crystal	symmetry	method	average Bader charge of Hf [e]	average Bader charge of Pd [e]	average Bader charge of Pt [e]	average Bader charge of Al [e]
HfPdPtAl	F-43m	r²SCAN	1.85	-1.18	-2.21	1.54